Simulation summary

r2SCAN meta-GGA gives MgZnO₂ in P4/nmm a formation energy of -2.25 eV per atom.
TM gives Bi₂S₂Se in Immm (remark: doubtful: it includes the strain energy of another functional's geometry) a formation energy of -0.37 eV per atom.
r2SCAN+rVV10 predicts that Ra2LuSbO6 in Fm-3m has a formation energy of -2.97 eV per atom.
PET-OMat-S+D3(BJ) (machine-learned potential) gives a sheet of Cu2SnCl6 in R-3 (1 layer) a formation energy of -0.88 eV per atom.
MACE-MPA-0 (machine-learned potential) predicts that Ca₂Pd₂Ag in Immm has a formation energy of -0.62 eV per atom.
HSE06 hybrid DFT predicts that Pb₄CdSeS₂Te₂ in C2/m has a formation energy of -0.50 eV per atom.
PET-OMAD-S (machine-learned potential) predicts that Zr₆Cu₂PN in C2/m has a formation energy of -0.77 eV per atom.
HSE06 hybrid DFT predicts that SrCaAu₂Sn₂ in P3̄m1 (remark: doubtful: it includes the strain energy of another functional's geometry) has a formation energy of -0.71 eV per atom.
MACE-MPA-0 (machine-learned potential) gives Ru₃Co₂Ni₂ in Cm a formation energy of 0.15 eV per atom.
vdW-DF2 gives RbCrCl₃ in C2/c (remark: not the ground state; doubtful: it includes the strain energy of another functional's geometry) a formation energy of -1.79 eV per atom.
PET-OMAD-S+D3(BJ) (machine-learned potential) gives Sb₂Te₂SeS in P1̄ a formation energy of -0.17 eV per atom.
DFT (PBEsol) gives Sr2ZrMnO6 in Fm-3m (remark: not the ground state) a formation energy of -2.89 eV per atom.
DFT (PBEsol) gives Rb₂PbSnGeSe₄ in Cm a formation energy of -0.68 eV per atom.
r2SCAN+rVV10 gives HfZrGa₂ in I4̄m2 a formation energy of -0.68 eV per atom.
rVV10 predicts that a sheet of MgAu2F8 in C2/m (1 layer) has a formation energy of -1.76 eV per atom.
DFT-LDA predicts that CaMg₂V₂O₈ in R3m (remark: doubtful: it includes the strain energy of another functional's geometry) has a formation energy of -2.84 eV per atom.
PET-OMat-S (machine-learned potential) predicts that Ag₂AlGaTe₄ in I4̄ has a formation energy of -0.33 eV per atom.
PET-OMat-S (machine-learned potential) gives MnCo₂Pd₃Ni₉ in Cm a formation energy of 0.05 eV per atom.
r2SCAN meta-GGA gives AuCu in I41/amd a formation energy of -0.04 eV per atom. When AuCu (AuCu I, P4/mmm) is measured, the formation enthalpy is -17.9 kJ/mol, or -0.0929 eV/atom (298 K).
GAM predicts that MnCoPtAl in F4̄3m (remark: doubtful: it includes the strain energy of another functional's geometry) has a formation energy of -0.54 eV per atom.
DFT (PBEsol) gives CdHg₄Se₂Te₃ in I4̄m2 a formation energy of -0.21 eV per atom.
optB86b-vdW gives Ba2Ca3Ag2 in C2/m (remark: doubtful: it includes the strain energy of another functional's geometry) a formation energy of -0.18 eV per atom.
DFT-LDA predicts that a two-dimensional (2D) nanosheet of InCrS₃ in Cmc2₁ (1 layer) (remark: doubtful: it includes the strain energy of another functional's geometry) has a formation energy of -0.65 eV per atom.
MS0 predicts that SrMoO₄ in I4₁/amd has a formation energy of -2.69 eV per atom. As measured, SrMoO4 (I41/a) has a formation enthalpy of -1561.1 kJ/mol (298 K).
DFT (PBEsol) predicts that NaCu₃ZrTe₂S₂ in Cmm2 has a formation energy of -0.62 eV per atom.
SevenNet-0 (machine-learned potential) predicts that Fe₆BGe₂ in P6̄2m has a formation energy of -0.24 eV per atom.
WC gives Y₂Ag in P6̄2m (remark: doubtful: it includes the strain energy of another functional's geometry) a formation energy of -0.19 eV per atom.
mBEEF gives MgY2F8 in C2/m (remark: doubtful: it includes the strain energy of another functional's geometry) a formation energy of -4.26 eV per atom.
PBEsol+D3(BJ) predicts that Rb₂CdPb in Cmcm (remark: doubtful: it includes the strain energy of another functional's geometry) has a formation energy of -0.10 eV per atom.
DFT (PBEsol) predicts that BaRh₆Si₄ in P6̄m2 has a formation energy of -0.85 eV per atom.
rev-vdW-DF2 predicts that Sn₄Ge₄Se₇S in P1 has a formation energy of -0.37 eV per atom.
PET-OMat-S (machine-learned potential) predicts that MgCdRh₈Zn₄Ge₂ in I4/mmm has a formation energy of -0.46 eV per atom.